First-principles data

* Fe₃SSe₂ (P4/nmm, #129), -0.8% isotropic strain within the (001) plane: rev-vdW-DF2 strain normal to the (001) plane 0.870 %
* Ga2Al3Sb5 (Imm2), -0.75% biaxial strain in the (100) plane: LDA hole mass (harmonic mean over directions) 0.113 m_e